compound & symmetry & case & theory & remark & result \\
\hline
cubic TaTi7C8 & Fm-3m, cubic & dilute Zr impurity & r2SCAN & it replaces Ta & solution energy E_sol at solute saturation 0.56 eV; volume change 4.0 Å³ per solute atom \\
C40 TaSi2 & P6222 & dilute Sc solute & r2SCAN & it replaces Ta & solution energy E_sol at solute saturation 0.64 eV; volume change 4.0 Å³ per solute atom; E_bind of the solute with its most strongly bound neighboring vacancy 0.03 eV \\
Co2B & I4/mcm & dilute N solute on B's site & r2SCAN & - & solution energy E_sol at solute saturation 4.39 eV; volume change 0.3 Å³ per solute atom; μ_solute 0.1 Bohr magnetons \\
ErMnNi4 & F-43m & dilute Ta solute & r2SCAN & it replaces Er; 4f moments left out & solution energy E_sol at solute saturation 0.34 eV; volume change -7.7 Å³ per solute atom; μ_solute -0.3 Bohr magnetons \\
hexagonal Ti6Si2B & P-62m, hexagonal & dilute Al impurity & r2SCAN & it replaces Si & solution energy E_sol at solute saturation 0.43 eV; volume change 4.3 Å³ per solute atom \\
Sc3S4 & C2/m & dilute La solute on Sc's site & r2SCAN & - & solution energy E_sol at solute saturation 1.09 eV; volume change 19.2 Å³ per solute atom \\
E-phase NiTiSi & - & dilute P impurity & r2SCAN & it replaces Si & solution energy E_sol at solute saturation -0.10 eV; volume change -2.1 Å³ per solute atom \\
orthorhombic ZrSi2 (zirconium disilicide) & Cmcm, orthorhombic & dilute In impurity & r2SCAN & it replaces Si & solution energy E_sol at solute saturation 0.57 eV; volume change 8.0 Å³ per solute atom \\
rhombohedral Sb4Te3 & R-3m, rhombohedral & dilute Ru impurity & r2SCAN+rVV10 & it replaces Sb & solution energy E_sol at solute saturation 1.21 eV; volume change -21.0 Å³ per solute atom \\
L10 iron palladium & P4/mmm, tetragonal & dilute Co impurity & r2SCAN & it replaces Fe & solution energy E_sol at solute saturation 0.65 eV; volume change -0.7 Å³ per solute atom; μ_solute 2.1 Bohr magnetons \\
monoclinic V3Te4 & C2/m, monoclinic & dilute Sn impurity & r2SCAN & it replaces V & solution energy E_sol at solute saturation 0.72 eV; volume change 17.3 Å³ per solute atom \\
tetragonal TaSiAs & P4/nmm, tetragonal & dilute Cr impurity & r2SCAN & it replaces Ta & solution energy E_sol at solute saturation 0.93 eV; volume change -3.4 Å³ per solute atom; μ_solute 2.3 Bohr magnetons \\